Simulation summary

1. amorphous In-Ga-Zn-O (In:Ga:Zn = 2:2:1), Ga atom (bonded to 4 O; 3.98 Å from the defect) at interstitial H (charge +1; as a hydroxyl; nearest metals Ga at 2.4 Å, In at 2.5 Å, Zn at 2.8 Å, Ga at 2.9 Å and In at 3.4 Å): DFT (r2SCAN) (remark: such values missed their lab check; a learned potential made the glass) ⁷¹Ga quadrupole coupling C_Q (eQV_zz/h) -19.0 MHz, asymmetry parameter η of the electric field gradient tensor 0.74
2. dangling bond on twofold Hf-coordinated O with H added near the interface between amorphous HfO$_2$ and a WSe$_2$ monolayer, z = 1.5 Å into amorphous HfO$_2$, with z = 0 at interface 1: HSE06+D3(BJ) (remark: one site in one model) net spin moment of the cell at charge 0 0.00 μ_B
3. zinc-blende GeSi, K$_{Ge}$ defect: DD-RSH-CAM (remark: this charge state isn't settled) shortest K–Si bond length, q = -2 2.77 Å, K dopant offset from the lattice site at q = -2 1.38 Å
4. reaction CNH* → NH* + C* on Ni/Si-terminated NiSi(010) (axes b < a < c): optB88-vdW//rev-vdW-DF2 (remark: not checked against measurements) reaction energy at infinite separation of the adsorbed species -0.79 eV
5. cubic Al$_3$Sc in Pm$\bar{3}$m, L1_2 phase, under uniaxial tensile stress along [100]: DFT (r2SCAN) (remark: past the first instability in r2SCAN) smallest Christoffel matrix eigenvalue ρv² over all directions at 15% tensile strain 0.5 GPa, smallest Christoffel matrix eigenvalue ρv² over all directions at 25% tensile strain 7.5 GPa
6. α-cristobalite SiO2(101) with 4.9 single silanols per nm², Cl atom (bonded to Si; accepting an H bond from O; one of 2 alike) of intact adsorbed SiCl2, coverage 0.61 per nm²: r²SCAN ΔSCF on r²SCAN+rVV10 geometries (remark: not checked against measurements; at best metastable, as a reacted form is lower) Cl 2p3/2 core-level shift (CLS) from the line of Cl bound to Si in gas-phase SiCl$_2$ -1.42 eV, Cl 2p3/2 initial-state shift vs. Si-bound Cl in SiCl$_2$(g) -0.64 eV, Cl 2p3/2 final-state shift (screening part only) vs. Si-bonded Cl in SiCl$_2$(g) -0.78 eV
7. AlMe2Cl adsorbed on β-Si3N4(0001) with 6.0 Si-H and 6.0 NH per nm², molecularly adsorbed at 0.67 per nm²: r²SCAN+rVV10 net Bader charge of the adsorbate 0.02 e, vacuum energy level shift on adsorption 0.81 eV
8. alpha-Ga2O3 in R-3c, interstitial F: DD-RSH-CAM (remark: a lower state may be missing; the host's gap may be too wide; this method missed its lab check) (+3/+1) transition level above the valence band 1.83 eV, (+3/+1) transition level below the conduction band 4.07 eV, (+1/−1) transition level above the valence band 3.56 eV, (+1/−1) transition level below the conduction band 2.34 eV
9. gaseous CaO⁺, doublet, cation of: calcium monoxide: ωB97X-D3(BJ) Ca–O interatomic distance 1.992 Å
10. gaseous SiF(NHMe), name: fluoro(methylamido)silicon: CCSD(T)//ωB97X-D3(BJ) (remark: not checked against measurements) IE_v 9.53 eV, adiabatic ionisation energy 9.08 eV
11. dissociative electron ionisation of an isolated SF$_5$Br molecule giving neutral SF$_5$, Br⁺ and 2 outgoing electrons: r²SCAN-D4//ωB97X-D3(BJ) (remark: not checked against measurements) 0 K thermochemical threshold energy 13.59 eV
12. TiBr$_4$ adsorbed on the hydroxylated anatase TiO$_2$ (001) surface (4.7 terminal OH nm⁻²), molecularly adsorbed at 0.78 per nm²: RPBE-D3//r²SCAN+rVV10 (remark: not checked against measurements; the real surface's reconstruction is left out) E$_{ads}$ (negative for stable adsorption) -0.44 eV